First-principles data

1. monoclinic Mg$_{3}$Cd$_{2}$HgTe$_{6}$ (No. 8), -1.5% uniaxial strain along [100]: DFT (PBEsol) volume per atom 33.7 Å³ per atom
2. tetragonal Zr$_{2}$Ir$_{3}$CuSi$_{4}$ (No. 115), +2% biaxial strain in the (001) plane: r2SCAN meta-GGA length of lattice vector a 4.004 angstrom, c 9.777 angstrom, density ρ 9.905 g/cm3, average nearest-neighbor distance ⟨d$_{NN}$⟩ 2.481 angstrom, distance from silicon to the closest atom in its first coordination shell 2.304 angstrom, maximum first-shell bond length around silicon 2.396 angstrom
3. orthorhombic HgWO$_{4}$ (No. 63): r2SCAN meta-GGA effective mass of electrons 0.47 m0
4. monoclinic BiCrCl$_{6}$ (No. 5): HSE06 hybrid DFT computed energy gap 3.19 eV